Computed values

Formula; Theory; Remark; Hole barrier [eV]
BiOCl monolayer/IrO2 (110) interface; r2SCAN+rVV10 with HSE06 band edges; "the sheet didn't stay whole; this method failed a lab check: a barrier's change between two contacts, against spectra"; 3.23